Calculated properties

Task: estimate the HSE06 result for the (F_C–Mg_Si) defect complex in 4H-SiC (P6₃mc) (4H polytype, charge 0, spin 1/2, on the hexagonal site of C and the quasi-cubic site of Si, about C1 symmetry, nucleus: Si with 4 C at 1.87 to 1.89 Å, 2.92 Å from the atom with the most spin) (remark: this charge is never the stable one; the isotropic part lacks core polarization).
Answer: Fermi-contact hyperfine coupling a for silicon-29 -29.3 MHz and axial component b of the ²⁹Si hyperfine tensor (A∥ = a + 2b) -2.51 MHz

Task: estimate the rev-vdW-DF2 result for the CHOH adsorbate on Ir(111) precovered with acetylacetonate (acac) at an areal density of 3.1 nm⁻² (1.61 nm² cell, acac: acetylacetonate) (remark: the layer rearranges into a lower form than its reference; the layer has a lower arrangement that the search missed; the search may have missed a lower arrangement of the layer).
Answer: smallest bond length between C of the adsorbate and Ir of the surface 2.01 Å, C–H bond distance in the adsorbate 1.09 Å, C–O bond distance in the adsorbate 1.37 Å and O–H bond distance in the adsorbate 1.00 Å

Task: estimate the HSE06 result for Zn on Zr's site in monoclinic ZrO2 (P21/c) (net spin 1 μB at charge -1 and 0 μB at charge -2) (remark: one charge is never the lowest (negative U); the host also self-traps holes; from an extrapolated curve; such barriers missed their lab check, and real ones can be far lower).
Answer: classical hole-capture energy barrier from the crossing of the configuration-coordinate curves, initial charge -2 0.00 eV and non-radiative hole-capture barrier by Marcus theory, starting from charge state -2 0.01 eV

Q: What does PBEsol ΔSCF on r²SCAN+rVV10 geometries give for a C atom (in C4H12NSi; bonded to 3 H and C; one of 2 alike) of the adsorbed product of the step SiH2(NEt2)2 → SiH2(NEt2)* + NEt2* on clean Ge(100)-p(2×2) with buckled dimers (at a coverage of 0.78/nm²) (remark: not checked against measurements; the product may have lower forms)?
A: The shift in C 1s core-electron binding energy from that of C bonded to 3 H and C in gas-phase SiH2(NEt2)2 is -1.12 eV.

Task: estimate the HSE06 on r²SCAN geometries result for an In atom (bonded to 5 O; 3.20 Å from the defect) at interstitial H (charge -1; as a hydroxyl; nearest metals Ga at 2.3 Å, Ga at 2.6 Å, Zn at 2.6 Å, Ga at 2.7 Å and In at 2.9 Å) in amorphous indium gallium zinc oxide with an atomic ratio of In:Ga:Zn = 3:2:1 (remark: such values missed their lab check, which had only other elements; a learned potential made the glass; it may ionize in a larger cell; metals trap two of the electrons, and in HSE06 such forms are almost never as stable as charge +1).
Answer: ¹¹⁵In C_Q 135 MHz

Task: estimate the CCSD(T)//ωB97X-D3(BJ) result for the gas-phase dissociative electron attachment e⁻ + SbMe2(tBu) → SbMe2 + tBu⁻ (remark: not checked against measurements).
Answer: thermochemical threshold at 0 K 2.23 eV

Task: estimate the r2SCAN result for the (Ge_Si–Mg_Si) defect complex in α-quartz SiO₂ (most stable geometry for each charge state) (remark: not checked against measurements).
Answer: relaxation volume of the defect with charge -2, electron chemical potential at the VBM 17.6 Å3, relaxation volume of the defect with charge -2, electron chemical potential at the CBM -12.3 Å3, dE_f/dε_∥ ((001) biaxial strain, tension positive, charge state -2, E_F = E_VBM) -91 meV/%, minimum ∂E_form/∂ε over orientations, uniaxial tension along [100] with lateral relaxation, charge state -2, Fermi level at E_v -56 meV/% and strain coefficient of the formation energy (tension positive) for uniaxial loading along [100] with free lateral relaxation, most positive over orientations, charge -2, Fermi level at E_V -7 meV/%

Task: estimate the r²SCAN+rVV10 result for the reaction C-C + HBr → C-Br + H-C of one molecule with one C-C bond in amorphous hydrogenated carbon (a-C:H) containing 36 at.% hydrogen (C₉₆H₅₄ model) (at one 1.58 Å bond picked for a low transition state, with the attacked C bonded to 4 C, and the leaving C to 1 H and 2 C at angles of 110° and 125° to the bond) (remark: the glass is a bond-switching model).
Answer: ZPVE contribution to the reaction energy ΔE_r (w.r.t. the gas-phase reactant and guest-free glass) 0.21 eV

Task: estimate the PBE0-D3(BJ) on a saddle from the learned potential OrbMol-v2 result for the gas-phase ligand exchange MgCp2 + Al(CH3)3 → Mg(CH3)Cp + Al(CH3)2Cp (remark: not checked against measurements; DFT didn't confirm this saddle).
Answer: electronic energy of the transition state for step 1 of 2 on the singlet pathway relative to the separated reactants -19.5 kJ mol⁻¹

Task: estimate the r²SCAN+rVV10//rev-vdW-DF2 result for the CH₃C(O)O + O → CH₂C(O)O + OH reaction with all species adsorbed on Rh(100) (remark: the same calculation in rev-vdW-DF2 missed its lab check).
Answer: reaction barrier referenced to the separately adsorbed reactants 0.92 eV

Task: estimate the r2SCAN result for an O atom (bonded to 1 In and 2 Zn; 3.00 Å from the defect) at an O vacancy (charge 0; the missing O was bonded to 2 In, 1 Ga and 1 Zn; nearest metals In at 1.7 Å, Zn at 1.9 Å, Ga at 2.1 Å, In at 2.7 Å and Zn at 3.7 Å) in amorphous indium gallium zinc oxide with an atomic ratio of In:Ga:Zn = 2:1:3 (remark: such values missed their lab check; a learned potential made the glass).
Answer: nuclear quadrupole coupling constant C_Q of ¹⁷O 4.36 MHz and EFG asymmetry parameter η 0.63

Q: What does r2SCAN give for Ag on In's site in zinc-blende InP (F-43m) (net spin 1 μB at charge -1 and 0 μB at charge -2) (remark: such values missed their lab check)?
A: The reorganisation energy λ for q = -1, starting at the q = -2 equilibrium geometry is 0.09 eV, the Huang–Rhys factor S for relaxation in charge state -1 from the geometry of charge state -2 is 6.4, the effective phonon energy at charge -1, -1/-2 configuration coordinate is 11 meV, the reorganisation energy λ for q = -2, starting at the q = -1 equilibrium geometry is 0.10 eV, the Huang–Rhys factor S for relaxation in charge state -2 from the geometry of charge state -1 is 6.7 and the effective phonon energy at charge -2, -1/-2 configuration coordinate is 12 meV.

Task: estimate the LAK on r²SCAN geometries result for an In atom (bonded to 6 O at 2.07 to 2.26 Å) in amorphous In-Ga-Zn oxide (In:Ga:Zn = 10:1:1) (defect-free, quenched sample 6) (remark: such values missed their lab check, which had only other elements; a learned potential made the glass).
Answer: ¹¹⁵In C_Q -90 MHz

Q: What does ωB97X-D3(BJ) give for the transition state of the gas-phase ligand exchange IrCl(CO)3 + Si2H6 → IrH(CO)3 + SiH3SiH2Cl (singlet path, step 1 of 2)?
A: The silicon–chlorine distance for the bond that the reaction forms is 3.11 Å and the bond order (Mayer) of the Si–Cl bond formed on going from reactants to products is 0.03.

Q: What does r²SCAN on r²SCAN+rVV10 geometries give for an M-phase (P21/c) ZrO₂ (001) film with 6 layers of metal ions and vacuum on both sides (2×1, no adsorbates, 1 Ta_Zr + 1 N_O / 54 Å², dopants in cation layer 2 counted from the surface) (remark: not checked against measurements)?
A: The solution energy, taking up monoclinic TaON and giving off monoclinic ZrO₂ is 0.306 eV per Ta and the doping-induced change in the vacuum level difference (dopant-side surface minus opposite surface) is 0.27 eV.

Task: estimate the HSE06 result for the (W_Hf–V_O) defect complex in ordered Hf₀.₅Zr₀.₅O₂ (Pc) (polar orthorhombic phase, Hf and Zr in alternate (001) planes, charge +3, spin 1/2, on the O site with 2 Hf and 2 Zr at a mean 2.19 Å, about C1 symmetry, nucleus: O with 1 W at 1.95 Å, 2 Zr at 2.12 to 2.32 Å and 1 Hf at 2.64 Å, 1.95 Å from the atom with the most spin).
Answer: a_iso(¹⁷O) 0.66 MHz, axial component of the ¹⁷O hyperfine tensor, (A∥ − A_iso)/2 -7.72 MHz, ¹⁷O C_Q 2.17 MHz, EFG asymmetry parameter η 0.83, Voronoi spin population of the atom 0.054 electrons and PAW-sphere p spin population of the atom 0.019 electrons

Q: What does HSE06 give for the (Ca_Al–N_O) defect complex in corundum (Al₂O₃) (+1 charge state, S = 1/2, symmetry close to C1) (remark: this charge is never the stable one)?
A: The integrated spin density summed over all Al sites is 0.03 electrons, the integrated spin density summed over all Ca sites is 0.00 electrons, the integrated spin density summed over all N sites is 0.59 electrons and the integrated spin density summed over all O sites is 0.38 electrons.

Q: What does PBEsol ΔSCF on r²SCAN+rVV10 geometries give for an O atom (bonded to C, and to Pt of the surface; accepting an H bond from O) of intact adsorbed acetylacetone (enol) on clean Pt(111) surface (at a coverage of 0.94/nm²) (remark: not checked against measurements)?
A: The core-level O 1s binding-energy shift (relative to O bonded to C in gaseous Hacac, after adding the adsorbate-free surface's work function) is -1.07 eV.

Q: What does HSE06 on r²SCAN geometries give for a Ga atom (bonded to 5 O; 3.24 Å from the defect) at interstitial H (charge -1; as H on metal; nearest metals Ga at 1.5 Å, Ga at 2.5 Å, Ga at 2.8 Å, Ga at 3.0 Å and Ga at 3.2 Å) in amorphous Ga2O3 (remark: such values missed their lab check; a learned potential made the glass; usually not the lowest form at this charge; includes a lasting rearrangement of the glass)?
A: The ⁷¹Ga quadrupole coupling C_Q (eQV_zz/h) is -19.5 MHz.

Task: estimate the r2SCAN result for Pt at the Σ5 (210)[001] symmetric tilt grain boundary in fcc Cu (substituting for Cu 1.7 Å from the boundary plane, one solute atom per 0.86 nm²) (remark: this method missed its lab check).
Answer: solute segregation energy, referenced to a substitutional site in bulk Cu (negative values favour segregation) -0.11 eV

Q: What does r²SCAN+rVV10//rev-vdW-DF2 give for Si₃H₈* → SiH₃SiH₂SiH₂* + H* on F-precovered, Si-terminated NbSi₂(101̄2) (16.3 F/nm²) (simulation cell of 1.53 nm² in the surface plane) (remark: the same calculation in rev-vdW-DF2 missed its lab check on clean surfaces' barriers; the layer has a lower arrangement that the search missed; the barrier may be far too high, as the path may not begin at the reactant's lowest pose; the surface itself rearranges; counts from the reactant's rearranged layer; the top may be too high, as its layer is in a higher form than the reactant's; may include a further rebuilding of the surface)?
A: The apparent activation energy relative to the gas-phase reactant is 1.65 eV.

Q: What does rev-vdW-DF2 on r²SCAN+rVV10 geometries give for the reaction P=O + H2 → P(H)-OH of one molecule with one P=O bond in phosphosilicate glass (PSG) with P:Si = 1:8 (Si₃₂P₄O₇₄ model) (lowest value found among bonds of this type) (remark: barely checked against measurements; the glass is a bond-switching model; probably about 0.2 eV too low, to judge by coupled cluster on molecules)?
A: The energy of the activated complex relative to the free gas and the bare glass is 1.55 eV.

Task: estimate the rev-vdW-DF2 result for the reaction Ni(EtCp)* → Ni* + (EtCp)* on Al-terminated Ni2Al3(10-11) (remark: the surface itself rearranges; DFT didn't follow the whole path).
Answer: transition-state Ni–C bond length for the bond being broken 2.72 Å, transition-state imaginary-mode wavenumber with immobile slab atoms, sign dropped 74 cm^-1, net Bader charge on the adsorbate in the activated complex -3.13 e and ZPVE correction to the forward barrier height -0.10 eV

Task: estimate the HSE06 result for the (Ge_Si–O_N) defect complex in beta-Si₃N₄ (P6₃/m) (most stable geometry for each charge state) (remark: not checked against measurements).
Answer: relaxation volume of the defect with charge -1, electron chemical potential at the VBM 4.2 Å3, relaxation volume of the defect with charge -1, electron chemical potential at the CBM 2.0 Å3, dE_f/dε_∥ ((001) biaxial strain, tension positive, charge state -1, E_F = E_VBM) -179 meV/%, minimum ∂E_form/∂ε over orientations, uniaxial tension along [100] with lateral relaxation, charge state -1, Fermi level at E_v -129 meV/% and strain coefficient of the formation energy (tension positive) for uniaxial loading along [100] with free lateral relaxation, most positive over orientations, charge -1, Fermi level at E_V 42 meV/%

Q: What does ωB97M-V//ωB97X-D3(BJ) give for the gas-phase ligand exchange WH2Cp2 + SiH3N(CH3)2 → WH(N(CH3)2)Cp2 + SiH4 (remark: not checked against measurements)?
A: The enthalpy change of the reaction at 298 K is 74.5 kJ mol⁻¹, the ΔG of reaction at 100 °C and 1 bar is 86.4 kJ mol⁻¹, the ΔG of reaction at 200 °C and 1 bar is 89.7 kJ mol⁻¹, the ΔG of reaction at 300 °C and 1 bar is 92.9 kJ mol⁻¹ and the ΔG of reaction at 400 °C and 1 bar is 96.1 kJ mol⁻¹.

Q: What does RPBE//r²SCAN+rVV10 give for the reaction Ba* + F* + SiCl4(g) → BaCl* + SiFCl3(g) at a top Ba atom (originally bonded to 7 F) on (111)-oriented BaF₂ surface (lateral cell area of 1.48 nm²) (remark: not checked against measurements)?
A: The energy change on ligand uptake is -0.59 eV.

Task: estimate the HSE06 at r²SCAN's lattice result for the (Si_As–Liᵢ) defect complex in zincblende GaAs (F4̄3m) (charge 0, C3v symmetry, local vibrational mode: the 3rd highest of 4, shared by the defect's Si and Li, 2-fold degenerate).
Answer: harmonic vibrational frequency (64-site supercell, single k-point) 352 cm^-1

Q: What does r2SCAN give for interstitial H (charge -1) in amorphous gallium zinc oxide with an atomic Ga:Zn ratio of 2:1 (remark: not checked against measurements; a learned potential made the glass; without the cell's charged background, about 0.2 eV higher per unit of positive charge; with the core hole its sign may differ; some sites include a lasting rearrangement of the glass; most sites probably have a lower form)?
A: The average over 32 defect sites of the mean initial-state O 1s core-level binding-energy shift of O atoms within 4 Å of the defect, relative to the same atoms without the defect is -0.11 eV, the minimum over 32 defect sites of the mean initial-state O 1s core-level binding-energy shift of O atoms within 4 Å of the defect, relative to the same atoms without the defect is -0.33 eV and the initial-state O 1s BE shift (avg. over O within 4 Å of the defect vs. same atoms without it, max. of 32 sites) is 0.15 eV.

Q: What does optB88-vdW on rev-vdW-DF2 geometries give for an ordered monolayer of the thiol C7H8S (R-SH → RS* + ½ H2, R = benzyl) on bare Ag(111) surface (coverage 3.97 molecules nm⁻², 2 per surface cell) (remark: not checked against measurements; without the metal adatoms that real thiolates bind)?
A: The energy change per molecule on reaction of the gas with the uncoated surface (negative if energy is released) is -1.25 eV.

Task: estimate the r²SCAN+rVV10 result for a top Sn atom (originally bonded to 5 O and 1 F) carrying 3 Me2amd (the surface has 3 F fewer; Me2amd = N,N'-dimethylacetamidinate) on fluorinated rutile SnO₂(110) surface with F coverage of 9.3 nm⁻² (lateral cell area of 1.29 nm²) (remark: a state may be metastable; crowded by its periodic images; sensitive to the slab's thickness).
Answer: QTAIM charge of the Sn atom 2.38 e, total Bader charge on the ligands -1.29 e, displacement of the Sn atom away from the surface 1.95 Å, shortest bond distance from the Sn atom to the surface 2.16 Å and number of remaining Sn–surface bonds 3

Task: estimate the rev-vdW-DF2//r²SCAN+rVV10 result for the reaction O-GaCl2* + H2O → O-GaCl(OH)* + HCl (co-reactant's ligand exchange; following O-H* + GaCl3 → O-GaCl2* + HCl; the grafted Ga is bonded to one O and one OH of the surface) on hydroxylated (111) surface of bixbyite-type In₂O₃, bearing 3.4 bridging OH groups per square nanometre (1.78 nm² slab cell) (remark: not checked against measurements).
Answer: E_ads before reaction (negative = bound) -0.95 eV, energy of the separated products relative to the separated reactants 0.59 eV, product-complex energy relative to the separated reactants (products adsorbed, not yet desorbed) 0.17 eV and product desorption energy 0.43 eV

Task: estimate the LDA result for 4-layer GaSe with stacking sequence AbbA-BccB-CaaC-AccA (atomic planes listed from the bottom, A/B/C for anions and a/b/c for cations) (remark: not checked against measurements).
Answer: VBM relative to the vacuum level above -5.353 eV and energy of the conduction band bottom with the top-side vacuum level set to zero -4.158 eV